{"compound": "GaN/Si3N4 heterostructure formed on the polar surfaces of GaN", "system": "N atom (bonded to 4 Ga at 1.91 to 2.00 Å; 2.4 Å from the defect's centre; 3.2 Å into the GaN from the interface at the N face (000-1) of GaN) at interstitial H (charge -1; 4.6 Å into the GaN from the interface at the N face (000-1) of GaN) in a stack", "method": "PBEsol ΔSCF on HSE06 geometries", "remark": "atoms' shifts narrowly missed their lab check; one small model of the interface", "N 1s CLS vs. the mean BE in the defect-free GaN interior [eV]": -0.67, "initial-state component of the N 1s binding-energy shift, referenced to the average peak position inside the pristine GaN [eV]": -0.64, "N 1s CLS, final-state term (zero at the mean line inside defect-free GaN) [eV]": -0.03}
{"compound": "hydroxylated m-HfO2(-111) with terminal and bridging OH coverages of 2.3 and 2.3 nm⁻²", "system": "N atom (in C10H24N3W; bonded to C and W) of the adsorbed product of the step O-H* + W(NtBu)2(NMe2)2 → O-W(NtBu)2(NMe2)* + HNMe2, coverage 0.76 × 10¹⁴ cm⁻²", "method": "r2SCAN ΔSCF on r2SCAN+rVV10 geometries", "remark": "not checked against measurements; the product may have lower forms", "core-level N 1s binding-energy shift (relative to N bonded to C and W in gaseous W(NtBu)2(NMe2)2) [eV]": 0.29, "initial-state part of the N 1s shift (relative to N bonded to C and W in gaseous W(NtBu)2(NMe2)2) [eV]": 1.23, "final-state (screening) part of the N 1s shift (relative to N bonded to C and W in gaseous W(NtBu)2(NMe2)2) [eV]": -0.94}
{"compound": "GaN", "system": "Ti interstitial, charge +4, atom: N with 1 Ti at 1.82 Å and 3 Ga at 2.03 to 2.07 Å, 1.8 Å from the defect", "method": "HSE06 ΔSCF on r2SCAN geometries", "remark": "such values missed their lab check", "ΔBE(N 1s) vs. defect-free bulk [eV]": 2.17}
{"compound": "α-cristobalite SiO2(101) with 4.9 single silanols per nm²", "system": "N atom (in a molecule with no bond to the surface; bonded to 2 C and W; accepting an H bond from O; one of 2 alike) of intact adsorbed W(NtBu)2(NMe2)2, coverage 0.61 per nm²", "method": "r2SCAN ΔSCF on r2SCAN+rVV10 geometries", "remark": "not checked against measurements", "ΔEB(N 1s) w.r.t. N bonded to 2 C and W in gas-phase W(NtBu)2(NMe2)2 [eV]": 0.56, "initial-state part of the N 1s shift (relative to N bonded to 2 C and W in gaseous W(NtBu)2(NMe2)2) [eV]": 1.08, "final-state (screening) part of the N 1s shift (relative to N bonded to 2 C and W in gaseous W(NtBu)2(NMe2)2) [eV]": -0.52}